DFT results

- amorphous InGaZnO4 (a-InGaZnO4), In atom (with a share of the trapped electrons; neighbours O at 2.11, 2.18, 2.18 and 2.46 Å; nearest metal In at 2.84 Å; 4.25 Å from the defect) at interstitial H (charge -1; as a hydroxyl; nearest metals Zn at 2.4 Å, Zn at 2.5 Å, In at 2.6 Å, Zn at 3.0 Å and Ga at 3.4 Å): LAK ΔSCF on r2SCAN geometries (remark: not checked against measurements; a learned potential made the glass; metals trap two of the electrons, and in HSE06 such forms are almost never as stable as charge +1; without the cell's charged background, about 0.2 eV higher per unit of positive charge) In 3d XPS binding energy shift vs. the mean over In atoms in the defect-free film -0.46 eV
- cubic indium(III) oxide, Hg replacing In, charge -1, on the In site with 6 O at 2.13 to 2.23 Å, atom: In with 6 O at 2.12 to 2.21 Å, 3.4 Å from the defect: r2SCAN ΔSCF (remark: such values missed their lab check, which had only other elements) indium 3d core-electron binding energy minus its value at the same site in the defect-free lattice -0.44 eV, In 3d core-level binding energy shift relative to the average over In sites in the perfect crystal -0.48 eV, initial-state component of the indium 3d XPS chemical shift, referenced to the same crystallographic site in the defect-free host -0.43 eV, ΔEB(In 3d) due to final-state effects (vs. the same site in the pristine host) -0.01 eV